Calculated properties

Calculations on [Ru(C₄H₄O₆)(H₂O)₃](aq) (octahedral, singlet, ligand bound by 1 alcohol OH and 2 carboxyl O, protonated at alcohol O and coordinated alcohol O; ligand, in any protonation state: L-tartrate) with B3LYP-D4/C-PCM with 12 explicit outer waters (remark: a structure keeps a stray imaginary mode) yield an average Ru–O bond distance for coordinated carboxy groups of 2.097 Å, a mean bond length from Ru to the ligand's alcohol OH of 2.134 Å, a mean bond length ⟨Ru–Ow⟩ of 2.156 Å, a H-bond count with outer waters (solute as donor) of 7 and a number of hydrogen bonds accepted from outer-sphere water molecules of 6.